r2SCAN meta-GGA predicts that interstitial C at the coincidence interface of Si-terminated CoSi2(111) with N-terminated WC-type TaN(0001) (one solute atom per 0.86 nm², matched at 7:12 surface cells, rotated by 10.9°, TaN strained by -2.2% and -2.2%) (remark: not checked against measurements; an idealized interface, with no sites tried inside the TaN; it's nearly two separate defects in one place; a lower structure may exist; the clean interface may be only metastable) has a segregation energy from its most stable form, which pushes one Co off its site into an interstice, in bulk CoSi2 (negative if bound) (most stable site) of -2.44 eV.